r²SCAN run on half-Heusler SnNiTh finished: C11 = 227 GPa, C12 = 44.5 GPa, C44 = 36.1 GPa
r²SCAN shifted to the HSE06 gap run on PuLiKO3 in P21/m, #11 finished: static index of refraction (electronic only) = 1.86, high-frequency dielectric constant = 3.48, n(589 nm) = 1.94, long-wavelength birefringence = 0.259, birefringence (λ = 589 nm) = 0.344, V-number = 11
r²SCAN run on GaIn2F5 in P4/mmm, #123 finished: electron density-of-states effective mass = 0.75 m_0, N_C (300 K) = 1.6e+19 cm⁻³, energy of the next conduction band above the lowest one = 0.43 eV, hole effective mass m_p* = 1.2 m_0, DOS effective mass m*_DOS (holes) = 1.4 m_0, effective density of states at the valence band edge at 300 K = 4.1e+19 cm⁻³
r²SCAN run on Al3Zn2Ag3 in P-1, #2 finished: electronic density of states at the Fermi level N(E_F) = 0.25 per eV per atom